DFT results

Task: estimate the DFT-PBEsol result for a neutral palladium-on-antimony antisite (PdSb) (4-fold site) in tetragonal barium magnesium palladium antimonide (Ba₂MgPd₄Sb₃) (space group P-4m2) (supercell size: 30 atoms, reference: pure elements).
Answer: formation enthalpy 2.11 eV

Q: What does r²SCAN+rVV10 give for a neutral vacancy on the hafnium sublattice (VHf) in rhombohedral scandium hafnium nitride (ScHfN₂) (space group R-3m) (supercell size: 28 atoms, reference: pure elements) (remark: doubtful: it includes the strain energy of another functional's geometry)?
A: The formation enthalpy is 3.48 eV.

Task: estimate the PET-OMat-S (machine-learned potential) result for a neutral vacancy on the sulfur sublattice (VS) in orthorhombic scandium indium sulfide (Sc₄InS₂) (space group Cmcm) (supercell size: 28 atoms, reference: pure elements).
Answer: formation enthalpy 4.44 eV

Task: estimate the DFT-HSE06 result for a neutral vacancy on the copper sublattice (VCu) in orthorhombic strontium copper fluoride (Sr₂CuF₆) (space group Cmce) (supercell size: 36 atoms, reference: pure elements) (remark: doubtful: it includes the strain energy of another functional's geometry).
Answer: formation enthalpy 6.21 eV

Q: What does SevenNet-l3i5+D3(BJ) (machine-learned potential) give for a neutral Rb vacancy in Rb2PdSe2 (space group Immm) (35-atom cell, from the pure elements)?
A: The formation enthalpy is 2.19 eV.

Q: What does DFT-r2SCAN give for a neutral iridium-on-germanium antisite (IrGe) in orthorhombic CuIrGeS₄ (space group Imma) (supercell size: 28 atoms, reference: pure elements)?
A: The formation enthalpy is 0.13 eV.

Task: estimate the DFT-HSE06 result for a neutral vacancy on the lanthanum sublattice (VLa) (site 1 of 2) in hexagonal lanthanum platinum arsenide (LaPtAs) (space group P6₃/mmc) (supercell size: 36 atoms, reference: pure elements) (remark: doubtful: it includes the strain energy of another functional's geometry).
Answer: formation enthalpy 5.28 eV

Q: What does DFT (LDA) give for a neutral vacancy on the antimony sublattice (VSb) (site 4 of 4) in trigonal Bi₂Sb₄Te₉ (space group P3m1) (supercell size: 45 atoms, reference: pure elements) (remark: doubtful: it includes the strain energy of another functional's geometry)?
A: The formation enthalpy is 2.09 eV.

Q: What does GAM give for a neutral niobium-on-tungsten antisite (NbW) in orthorhombic tantalum niobium tungsten phosphide (TaNb₂WP₄) (space group Pmm2) (supercell size: 32 atoms, reference: pure elements) (remark: doubtful: it includes the strain energy of another functional's geometry)?
A: The formation enthalpy is -1.30 eV.

Task: estimate the MACE-MPA-0 (machine-learned potential) result for neutral interstitial nitrogen (Nᵢ) in tetragonal Mg-Zr-Ga compound MgZrGa₂ (space group P4/mmm) (supercell size: 32 atoms, reference: pure elements).
Answer: formation enthalpy -1.02 eV

Q: What does MACE-MPA-0 (machine-learned potential) give for a neutral palladium-on-titanium antisite (PdTi) in tetragonal titanium palladium silicide (TiPd₅Si) (space group P4/mmm) (supercell size: 28 atoms, reference: pure elements)?
A: The formation enthalpy is 2.27 eV.

Task: estimate the DFT (LDA) result for a neutral tungsten-on-molybdenum antisite (WMo) (site 2 of 3) in monoclinic WMo₃Se₂Te₆ (space group Cm) (supercell size: 24 atoms, reference: pure elements) (remark: doubtful: it includes the strain energy of another functional's geometry).
Answer: formation enthalpy 0.59 eV